Computed values

According to rev-vdW-DF2, adsorbed SiH2I2 on clean Pnma NiSi(010), with b the shortest cell edge (molecularly adsorbed at 0.89 per nm²) (remark: not checked against measurements; may include a relaxation of the slab itself; partly dissociated, with a bond stretched by over 18%; the thin slab distorts; the surface is metastable, as it has a lower form; at best metastable, as a reacted form is lower in r2SCAN+rVV10) has an adsorption energy (negative if bound) of -2.20 eV. At the transition-state theory on PBE0-D3(BJ) level, the gas-phase reaction MoCpH(CO)3 + NH3 → MoH(NH2)(CO)3 + CpH (remark: not checked against measurements; the saddle lies below the separated products; the barrier from the reactants' complex may be much higher) shows a log10(k′/s⁻¹), with k′ the pseudo-first-order rate constant at 100 Pa co-reactant and 200 °C of -19.0, a log10(k′/s⁻¹), with k′ the pseudo-first-order rate constant at 100 Pa co-reactant and 300 °C of -15.3 and a log10(k′/s⁻¹), with k′ the pseudo-first-order rate constant at 100 Pa co-reactant and 400 °C of -12.7. At the r²SCAN level, an extra O atom in amorphous Ti42Si8N50 (in one cell, at the highest saddle of the easiest endless path, with nearby atoms Si 1.72, Ti 2.15, Ti 2.19, Ti 2.71 Å away) (remark: a learned potential made the glass; no mode is imaginary here, as the unstable one also moves the host) shows a vibrational frequency ν_min of O (lowest of 3 modes, fixed host) of 262 cm-1, an O vibrational frequency (host atoms fixed, middle of three modes) of 478 cm-1 and an oxygen vibrational wavenumber in the fixed host (highest of three modes) of 593 cm-1. At the r²SCAN+rVV10 level, FE PbTiO3 (tetragonal, P4mm, (001) orientation) between the Ir-terminated faces of two IrAl(001) electrodes shorted together (16 cation planes thick, ending in TiO2 below and PbO above, CsCl-type IrAl strained to fit the film, abrupt single-domain model, at the top electrode) (remark: this method missed its lab check; the electrode is strained by up to 8.3%; carriers spilled into the film in r2SCAN+rVV10, so barriers and fields reflect a pinned band edge, not the interface; includes any change in the interface's bonding) shows an n-type SBH difference between polarization states (away from minus toward the electrode) of -0.12 eV, a change in electron barrier height on polarisation reversal (away from the electrode minus towards it, rescaled to a thick film) of -0.13 eV and an effective screening length λ_eff of -0.006 Å. At the rev-vdW-DF2 level, NH/Cu(111), clean surface (molecularly adsorbed at 1.14 per nm²) (remark: the same calculation in r2SCAN+rVV10 missed its lab check) shows an adsorption energy (negative if bound) of -3.90 eV. According to r²SCAN+rVV10, the etch step (*O)3Si(OH) + COF2(g) → (*O)3SiF + COF(OH)(g) (COF2 replacing OH) on amorphous SiO2 with 4.1 OH per nm² (at a site where one Si atom starts bonded to O at 1.59, O at 1.61, O at 1.64, O at 1.65 Å, 1.45 nm² cell) (remark: one patch of a glass that a learned potential made; one site of one small amorphous model; the surface is metastable, as it has a lower form) has a difference in zero-point energy between the transition state and the adsorbed state (TS minus adsorbed) of -0.07 eV, a ΔZPE‡ (separated reactants → TS) of -0.03 eV, a zero-point correction to the adsorption energy before reaction of 0.03 eV and a ZPE correction to the reaction energy (separated reactants → separated products) of 0.02 eV. At the r²SCAN level, Pt on Si's site in 4H-SiC (P63mc) (on the 2b site with 4 C neighbours at a mean 1.89 Å) (remark: the spin is unsure) shows a number of unpaired spins in charge state +2 of 0.0, a number of unpaired spins in charge state +1 of 1, a number of unpaired spins in charge state 0 of 2, a number of unpaired spins in charge state -1 of 3, a number of unpaired spins in charge state -2 of 2 and a local magnetic moment on the Pt atom in charge state +1, within its PAW sphere of 0.31 Bohr magnetons. At the ωB97M-V/C-PCM//B3LYP-D4 level, the aqueous Si(OSiH3)3-OSiH3 + HF2⁻ reaction (Si–O cleavage, SiO2 cluster model) (associative attack at 1 molar etchant, with 3 more water molecules included explicitly) (remark: this method missed its lab check) shows a largest free energy barrier at 25 °C measured from the reactants or any preceding minimum of 64.4 kJ/mol and a log10(k_Eyring/s⁻¹) per bond at 25 °C with 1 mol/L etchant of 1.5.